According to transition-state theory on ωB97M-V//r2SCAN+rVV10, the reaction MoCp2H2 → MoH(C5H5)2* + H* (MoCp2H2 = bis(cyclopentadienyl)dihydridomolybdenum) on hydroxylated monoclinic ZrO2(-111), with 4.5 bridging OH per nm² (1.33 nm² cell, gas at 10 Pa) (remark: r2SCAN+rVV10 missed its lab check on sticking probabilities; includes a rearrangement of the surface; with estimated vibrations) has a log10(k/s⁻¹) from the adsorbed state at 250 °C of -11.6. According to vdW-DF2, GaCl3 adsorbed on bare Mo(110) (coverage 0.89 per nm², reacted: split into Ga (on Mo) and 3 × Cl (on Mo), 3 Ga-Cl bonds opened) has a shortest Ga-Mo bond length between adsorbate and surface of 2.64 Å. At the LDA level, anatase TiO2 with 2 Al for Ti and 1 O vacancy in 8 formula units (one quasi-random cell, stress-free, space group P-1, the ideal anatase cell's axes a ≤ b, single domain at 0 K and fixed strain) (remark: the same calculation in r2SCAN+rVV10 missed its lab check; the anatase cell is partly reconstructed; its symmetry isn't settled) shows a minimum principal static relative permittivity of 14.6, an intermediate principal value of the static permittivity tensor of 18.9 and a static dielectric constant εs (largest principal component) of 21.7. At the PBE0-D3(BJ) level, gaseous Ge(NHMe)4 shows a coordination bond length Ge-N, central atom to ligand of 1.825 Å, an intrinsic atomic orbital (IAO) charge of the central Ge atom of 1.34 e and an atoms-in-molecules (AIM) charge of the central Ge atom of 2.20 e. At the LAK on r2SCAN geometries level, an O atom (bonded to 2 Ga and 1 Zn; 2.74 Å from the defect) at an O vacancy holding two H (charge 0; as two H on metals; the missing O was bonded to 1 In, 1 Ga and 1 Zn; nearest metals Ga at 1.8 Å, Zn at 2.2 Å, In at 2.3 Å, Zn at 2.8 Å and Ga at 3.6 Å) in a-InGaZnO4 (remark: such values missed their lab check; a learned potential made the glass; includes a lasting rearrangement of the glass) shows a ¹⁷O QCC (C_Q) of 4.40 MHz. According to HSE06-D3(BJ)//r2SCAN+rVV10, the etch step (*O)2Si(CH3)2 + HF(g) → (*O)2SiF(CH3) + CH4(g) (HF replacing CH3) on amorphous SiO2 with a surface Si-CH3 density of 4.1 nm⁻² (fourfold-coordinated Si, initially 1.64/1.65 Å from its O neighbors and 1.84/1.85 Å from its C neighbors, 1.84 Å bond dissociates, 1.45 nm² simulation cell) (remark: not checked against measurements; may include the release of crowding strain; one patch of a glass that a learned potential made; one site of one small amorphous model) has an energy of reaction for infinitely separated reactants and products of -2.18 eV, an energy of the adsorbed products relative to the separated reactants of -2.26 eV and an energy required to desorb the volatile reaction product of 0.09 eV. According to r2SCAN + T-matrix and Boltzmann transport, substitutional Gd on the Si site in 4H-SiC (4H polytype, quasicubic silicon site, -1 charge state, defect density 1 × 10²⁰ cm⁻³, without phonon-electron scattering, orientational average) (remark: this method missed its lab check on dopants that give free carriers; the defect's scattering is probably a little low) has a lattice thermal conductivity κL at 200 K of 177 W m-1 K-1, a lattice thermal conductivity κL at 400 K of 107 W m-1 K-1 and a lattice thermal conductivity κL at 600 K of 79.9 W m-1 K-1. At the B2GP-PLYP-D3(BJ)//ωB97X-D3(BJ) level, the gas-phase electron-impact dissociative ionization GeF3I + e⁻ → I⁺ + GeF3 + 2e⁻ (remark: not checked against measurements) shows a 0 K thermochemical threshold energy of 13.04 eV.